Computed values

crystal & symmetry & case & functional & remark & result \\
\hline
(110)-oriented AgAuSn surface & F$\bar{4}$3m & 13.6 Å thick layer & DFT (r2SCAN) & - & N(E) within ~0.2 eV of E$_F$ 0.433 states/eV per atom \\
RbRuF6 & R-3m & (11-20) surface, 3.9 Å film & DFT (PBEsol) & - & CBM depth below vacuum 6.22 eV \\
Si$_6$C & R3m & neutral antisite silicon on the carbon sublattice (site 1 of 2), 42 atoms/cell & DFT (r2SCAN) & - & N(E) within ~0.4 eV of E$_F$ 0.057 states/eV per atom \\
In5AlP4Sb2 & Pmm2 & neutral P-on-In antisite (next to 2 P and 2 Sb), 24-atom cell & DFT (r2SCAN) & - & average outward displacement of the defect's nearest neighbors -0.048 Å; max. displacement of host atoms 0.252 Å \\
BaAu$_2$SiSe$_4$ & I222 & - & DFT (PBEsol) & - & aggregate shear-wave velocity V$_S$ 1.183 km/s; Debye temperature (elastic) 133.4 K \\
palladium ditelluride (PdTe$_2$) & P$\bar{3}$m1 & iodine substituting for tellurium, 5.56% I doping & DFT (r2SCAN) & - & unit cell dimension a 4.073 Å; unit-cell edge length c 5.287 Å; mean distance between the dopant and its 3 nearest neighbours 2.820 Å; volume change per atom 0.822 % \\
CsCrP2S7 & C2 & N substituting for S (site 4 of 4), 1 in 28 & r2SCAN+rVV10 & - & calculated largest energy gap near the Fermi level 0.985 eV; calculated E$_{LUMO}$ − E$_{HOMO}$ 0.985 eV \\
Cd$_5$Zn$_3$Se$_8$ & P3m1 & neutral selenium vacancy (site 3 of 8), vs. pure elements, 48 atoms/cell & hybrid DFT (HSE06) & - & defect formation enthalpy ΔH$_f$ 3.28 eV \\
(001)-oriented Ta$_3$WRu$_2$ surface & Imma & 20.1 Å thick layer & hybrid DFT (HSE06) & doubtful: it includes the strain energy of another functional's geometry & surface energy γ 3.12 J m⁻² \\
TaVPt$_6$ & P4/mmm & neutral antisite vanadium on the tantalum sublattice, 32 atoms/cell & DFT (r2SCAN) & - & average outward displacement of the defect's nearest neighbors 0.013 Å; max. displacement of host atoms 0.022 Å \\
Hf$_3$PtSe$_8$ & C2/m & sheet, layer count 1 & HSE06+D3 & - & CBM depth below vacuum 4.54 eV \\
Pt2Cu & P63/mmc & (0001) surface, 19.7 Å film & SCAN+rVV10 & doubtful & N(E) within ~0.2 eV of E$_F$ 0.956 states/eV per atom \\
VCr5 & Cmmm & (010) surface, 12.0 Å film & DFT (r2SCAN) & - & calculated electronic band gap 0.00 eV \\
SrZr$_2$Pt$_2$ & I4/mmm & neutral platinum vacancy, vs. pure elements, 25 atoms/cell & DFT (PBEsol) & - & defect formation enthalpy ΔH$_f$ 4.55 eV \\
RbLi2SbBr6 (11-20) surface & R-3 & 10.3 Å thick film & hybrid DFT (HSE06) & doubtful: it includes the strain energy of another functional's geometry & surface energy γ 0.12 J m⁻² \\
NaAuPbSe$_2$ & P$\bar{1}$ & neutral selenium self-interstitial, 30 atoms/cell & B3LYP & - & calculated largest energy gap near the Fermi level 2.056 eV; calculated E$_{LUMO}$ − E$_{HOMO}$ 2.056 eV \\
Ge$_3$Si$_5$ & I$\bar{4}$2m & arsenic substituting for germanium (site 1 of 2), 1/24 substitution & DFT (PBEsol) & doubtful & energy of substitution 0.37 eV \\
Y3Al2 & P4/mbm & neutral Al vacancy, 30-atom cell & rev-vdW-DF2 & - & N(E) within ~0.4 eV of E$_F$ 1.254 states/eV per atom \\
(10$\bar{1}$0)-oriented CoPtF$_6$ surface & R$\bar{3}$ & 4.3 Å thick layer & r2SCAN+rVV10 & doubtful: it includes the strain energy of another functional's geometry & surface energy γ 0.79 J m⁻² \\
Li$_2$MgMnF$_6$ & R3 & cadmium substituting for lithium (site 1 of 2), 1/8 substitution & hybrid DFT (HSE06) & doubtful: it includes the strain energy of another functional's geometry & energy of substitution 5.14 eV \\
Hf$_3$SSe$_2$Te$_3$ & R3 & sheet, layer count 1 & HSE06+D3(BJ) & - & calculated minimum direct energy gap 1.316 eV \\
MgPd$_2$ & Pnma & - & EAM (force field) & doubtful: it relaxed to a cell whose proportions differ from the given one's by over 8% & volume per atom 16.6 Å^3/atom \\
(10$\bar{1}$0)-oriented W$_5$Mo$_3$ surface & R32 & 10.2 Å thick layer & DFT (PBEsol) & - & N(E) within ~0.2 eV of E$_F$ 0.869 states/eV per atom \\
(110)-oriented MoPt$_2$SiGe$_2$ surface & Pmc2$_1$ & 9.9 Å thick layer & rVV10 & - & N(E) within ~0.2 eV of E$_F$ 0.449 states/eV per atom \\